Calculated properties

Task: estimate the TASK on r²SCAN geometries result for S-doped InN (P63mc, 1.39% of N sites substituted, 4.5×10²⁰ cm⁻³) (without spin-orbit coupling, periodic arrangement of neutral dopant atoms, undoped bulk r2SCAN cell dimensions) (remark: the same calculation in HSE06 missed its lab check).
Answer: Moss–Burstein shift from rigid-band filling of the pure host to the same electron concentration 1.279 eV, rigid-band electron optical effective mass of the undoped host at equal carrier density 0.308 mₑ and bare plasma frequency ωp of the pristine host under rigid-band n-type doping to the same carrier density 1.41 eV

Task: estimate the DFT-r2SCAN result for sulfur-doped InSb (F-43m) with a dopant concentration of 4.5×10²⁰ atoms/cm³ (3.12% of the antimony replaced) (neutral dopant repeated periodically, cell clamped at the dopant-free r2SCAN+rVV10 lattice, SO coupling ignored) (remark: the same calculation in HSE06 missed its lab check).
Answer: Moss–Burstein shift from rigid-band filling of the pure host to the same electron concentration 1.016 eV, rigid-band electron optical effective mass of the undoped host at equal carrier density 0.181 mₑ and bare plasma frequency ωp of the pristine host under rigid-band n-type doping to the same carrier density 1.86 eV

Q: What does TASK on r²SCAN geometries give for C-doped InN (P63mc, 1.39% of In sites substituted, 4.5×10²⁰ cm⁻³) (periodic neutral doping, host r2SCAN lattice, single mirror plane at the site, without spin-orbit coupling) (remark: the same calculation in HSE06 missed its lab check)?
A: The Moss–Burstein shift from rigid-band filling of the pure host to the same electron concentration is 1.279 eV, the rigid-band electron optical effective mass of the undoped host at equal carrier density is 0.308 mₑ and the bare plasma frequency ωp of the pristine host under rigid-band n-type doping to the same carrier density is 1.41 eV.

Q: What does TASK on r²SCAN geometries give for chlorine-doped ZnSe (F-43m) with a dopant concentration of 6.9×10²⁰ atoms/cm³ (3.12% of the selenium replaced) (without spin-orbit coupling, periodic arrangement of neutral dopant atoms, undoped bulk r2SCAN cell dimensions) (remark: the same calculation in HSE06 missed its lab check)?
A: The Moss–Burstein shift from rigid-band filling of the pure host to the same electron concentration is 1.156 eV, the rigid-band electron optical effective mass of the undoped host at equal carrier density is 0.412 mₑ and the bare plasma frequency ωp of the pristine host under rigid-band n-type doping to the same carrier density is 1.52 eV.

Task: estimate the LAK on r²SCAN geometries result for heavily chlorine-doped ZnTe (F-43m, 1.1×10²¹ dopant atoms/cm³ on 6.25% of the tellurium sites) (neutral dopant repeated periodically, cell clamped at the dopant-free r2SCAN+rVV10 lattice, SO coupling ignored) (remark: the same calculation in HSE06 missed its lab check; the sampled k-points may miss some valleys).
Answer: blue shift of the absorption edge of the undoped host at the same electron concentration in jellium 0.624 eV, m*_opt (undoped host + jellium, same electron concentration) 0.290 mₑ and unscreened plasma frequency of the undoped host with the same number of electrons in a jellium background 2.30 eV

Task: estimate the HSE06 on r²SCAN geometries result for c-Ge (Fd-3m) at a substitutional Cd doping level of 6.8×10²⁰ cm⁻³ (atomic fraction 1.56%) (non-SOC calculation, ordered array of neutral impurities, host at its undoped r2SCAN lattice constants, conduction band edge defined at L) (remark: this method missed its lab check; the band is ill-defined at some k-points; the Fermi level is uncertain).
Answer: shift of the absorption edge to higher energy 0.569 eV

Task: estimate the DFT-r2SCAN result for heavily antimony-doped ZnTe (F-43m, 1.1×10²¹ dopant atoms/cm³ on 6.25% of the tellurium sites) (neutral dopant repeated periodically, cell clamped at the dopant-free r2SCAN+rVV10 lattice, SO coupling ignored) (remark: the same calculation in HSE06 missed its lab check).
Answer: optical band gap widening of the undoped host with the same number of holes in the rigid-band model 0.454 eV, optical effective mass of the undoped host at the same hole concentration in the rigid-band approximation 0.543 mₑ and bare plasma energy for the same number of holes in the rigid bands of the undoped host 1.68 eV

Q: What does DFT-r2SCAN give for wz-CdS (P6_3mc) with 1.39% In substitution on the Cd sublattice, 2.8×10²⁰ cm⁻³ (neutral dopant repeated periodically, cell clamped at the dopant-free r2SCAN+rVV10 lattice, SO coupling ignored) (remark: the same calculation in HSE06 missed its lab check)?
A: The Moss–Burstein shift from rigid-band filling of the pure host to the same electron concentration is 0.768 eV, the rigid-band electron optical effective mass of the undoped host at equal carrier density is 0.305 mₑ and the bare plasma frequency ωp of the pristine host under rigid-band n-type doping to the same carrier density is 1.12 eV.

Task: estimate the LAK on r²SCAN geometries result for chlorine-doped CdTe (F-43m) with a dopant concentration of 4.5×10²⁰ atoms/cm³ (3.12% of the tellurium replaced) (neutral dopant repeated periodically, cell clamped at the dopant-free r2SCAN+rVV10 lattice, SO coupling ignored) (remark: the same calculation in HSE06 missed its lab check; the sampled k-points may miss some valleys).
Answer: blue shift of the absorption edge of the undoped host at the same electron concentration in jellium 1.075 eV, m*_opt (undoped host + jellium, same electron concentration) 0.356 mₑ and unscreened plasma frequency of the undoped host with the same number of electrons in a jellium background 1.32 eV

Q: What does DFT-r2SCAN give for GaSb (F-43m) with S on 6.25% of the Sb sites (1.1×10²¹ cm⁻³) (periodic array of neutral dopants, at the undoped r2SCAN+rVV10 lattice, no spin-orbit coupling) (remark: the same calculation in HSE06 missed its lab check)?
A: The Moss–Burstein shift from rigid-band filling of the pure host to the same electron concentration is 0.712 eV, the rigid-band electron optical effective mass of the undoped host at equal carrier density is 0.204 mₑ and the bare plasma frequency ωp of the pristine host under rigid-band n-type doping to the same carrier density is 2.72 eV.

Task: estimate the DFT-r2SCAN result for Ge (Fd-3m) with Be on 3.12% of the Ge sites (1.4×10²¹ cm⁻³) (periodic array of neutral dopants, at the undoped r2SCAN lattice, no spin-orbit coupling, conduction band edge taken at L) (remark: the same calculation in HSE06 missed its lab check).
Answer: optical band gap widening of the undoped host with the same number of holes in the rigid-band model 1.310 eV, optical effective mass of the undoped host at the same hole concentration in the rigid-band approximation 0.359 mₑ and bare plasma energy for the same number of holes in the rigid bands of the undoped host 3.24 eV

Task: estimate the TASK on r²SCAN geometries result for nitrogen-doped ZnTe (F-43m) with a dopant concentration of 5.6×10²⁰ atoms/cm³ (3.12% of the tellurium replaced) (neutral dopant repeated periodically, cell clamped at the dopant-free r2SCAN+rVV10 lattice, SO coupling ignored) (remark: the same calculation in HSE06 missed its lab check).
Answer: optical band gap widening of the undoped host with the same number of holes in the rigid-band model 0.281 eV, optical effective mass of the undoped host at the same hole concentration in the rigid-band approximation 0.518 mₑ and bare plasma energy for the same number of holes in the rigid bands of the undoped host 1.22 eV

Q: What does TASK on r²SCAN geometries give for wurtzite CdSe (P63mc) with Al on 6.25% of the Cd sites (1.1×10²¹ cm⁻³) (periodic array of neutral dopants, at the undoped r2SCAN+rVV10 lattice, no spin-orbit coupling) (remark: the same calculation in HSE06 missed its lab check)?
A: The Moss–Burstein shift from rigid-band filling of the pure host to the same electron concentration is 1.403 eV, the rigid-band electron optical effective mass of the undoped host at equal carrier density is 0.474 mₑ and the bare plasma frequency ωp of the pristine host under rigid-band n-type doping to the same carrier density is 1.79 eV.

Task: estimate the LAK on r²SCAN geometries result for heavily doped InGaZnO4 (R3m) in which 1.4×10²¹ vanadium atoms per cm³ replace 11.1% of the zinc atoms (crystal with separate Ga and Zn layers, neutral dopants in a periodic supercell, undoped r2SCAN lattice parameters, without SOC) (remark: the same calculation in HSE06 missed its lab check).
Answer: Moss–Burstein shift from rigid-band filling of the pure host to the same electron concentration 1.323 eV, rigid-band electron optical effective mass of the undoped host at equal carrier density 0.466 mₑ and bare plasma frequency ωp of the pristine host under rigid-band n-type doping to the same carrier density 2.01 eV

Task: estimate the HSE06 on r²SCAN geometries result for heavily doped InGaZnO4 (R3m) in which 1.4×10²¹ tantalum atoms per cm³ replace 11.1% of the zinc atoms (gallium and zinc occupying different crystal layers, neutral dopant superlattice, r2SCAN cell parameters of the undoped host, site symmetry m (Cs), SOC excluded) (remark: this method missed its lab check; another form is close in energy, and other methods may prefer it).
Answer: Moss–Burstein shift from rigid-band filling of the pure host to the same electron concentration 1.902 eV, rigid-band electron optical effective mass of the undoped host at equal carrier density 0.619 mₑ and bare plasma frequency ωp of the pristine host under rigid-band n-type doping to the same carrier density 2.46 eV

Q: What does LAK on r²SCAN+rVV10 geometries give for γ-InSe (R3m) with Si on 3.12% of the In sites (5.3×10²⁰ cm⁻³) (bulk layered crystal, periodic array of neutral dopants, site beside 3 Se and 1 In (in its layer's upper half, along z), at the undoped r2SCAN+rVV10 lattice, site symmetry 3m, no spin-orbit coupling) (remark: the same calculation in HSE06 missed its lab check; another form is close in energy, and other methods may prefer it)?
A: The Moss–Burstein shift from rigid-band filling of the pure host to the same electron concentration is 0.749 eV, the rigid-band electron optical effective mass of the undoped host at equal carrier density is 0.353 mₑ and the bare plasma frequency ωp of the pristine host under rigid-band n-type doping to the same carrier density is 1.44 eV.